Computed values

[DFT-r2SCAN] Sm4PdCu3 (space group Pmm2): crystal density = 8.15 g/cm^3, energy above the convex hull of competing phases = 8 meV atom⁻¹, Fermi-level density of states = 0.68 per eV per atom
[r2SCAN+rVV10] BiLa2N (space group P4/nmm): atomic volume = 27 A^3/atom
[DFT-r2SCAN] CaZrNi2As2 (space group P63/mmc): shear modulus μ = 54 GPa, E = 138 GPa
[DFT-r2SCAN] bilayer calcium ruthenate (space group Cmc21), (100)-oriented surface (remark: on (100), next to Ca and O): r2SCAN final-state (FS) energy of H2 split into neighbouring adsorbates = -0.07 eV
[DFT-r2SCAN] BRe2Ta (space group Cmcm): bulk elastic modulus = 340 GPa
[DFT-HSE06] BiScTe3 (space group P21/m): theoretical energy band gap = 1.2 eV
[DFT-r2SCAN] Ni3W (space group Pmmn), (100)-oriented surface, spin-unpolarized: surface energy γ = 2.6 J/m^2
[DFT-r2SCAN] Cu2Au (space group Cmcm), (010) surface (remark: on (010), next to Au and Cu): r2SCAN final-state (FS) energy of H2O split into neighbouring adsorbates = 0.55 eV
[HSEsol] AgAl16Pb7Te32 (space group I422): atomic volume = 31 A^3/atom
[DFT-r2SCAN] Hf4N3 (space group C2/m), (001)-oriented surface: WF = 3.5 eV
[DFT-HSE06] LaLu8O32Y7 (space group Cm): theoretical energy band gap = 5.8 eV
[DFT (LDA)] orthorhombic platinum silicide (space group Pnma), (011)-oriented surface: WF = 5.0 eV; vs observed: PtSi (Pnma): work function = 4.97 eV
[r2SCANh] Ag7Cd4Ge4PbS16 (space group P1): net spin moment = 0.0 Bohr magnetons per atom
[r2SCAN+rVV10] Ti4WC5 (space group R-3m): shear modulus μ = 217 GPa, E = 521 GPa
[DFT-HSE06] Cu3Sb4Y3 (space group I-43d): theoretical E_g^dir = 0.69 eV, theoretical band gap with SOC = 0.50 eV
[DFT-r2SCAN] B19 CdMg, (011)-oriented surface: surface energy γ = 0.7 J/m^2
[the study of a defect (r2SCAN+rVV10, along one configuration coordinate)] AgInMg2Te4 (space group I-42m), Cu at the In position: full width at half maximum of the defect emission at 300 K = 0.19 eV
[DFT-r2SCAN] AgCdCuS4Si (space group Pc): ΔE_f = -0.6 eV per atom
[r2SCAN+rVV10] CdO4Sr3 (space group Pm-3m): net spin moment = 0.0 Bohr magnetons per atom
[DFT-r2SCAN] HgMgSe2 (space group I-42d), (110)-oriented surface: ionization potential = 6.1 eV
[DFT-r2SCAN] AlGa7Gd24O48 (space group Cm): ΔE_f = -3.4 eV per atom
[DFT-HSE06] Al8Ge7O28Sn (space group P1): theoretical energy band gap = 5.3 eV
[r2SCAN+rVV10] CaIn2 (space group P63/mmc): shear modulus μ = 36 GPa, E = 86 GPa
[DFT-r2SCAN] C3TaTi5 (space group C2/m) (remark: with spin-orbit coupling): energy above the convex hull of competing phases = 31 meV atom⁻¹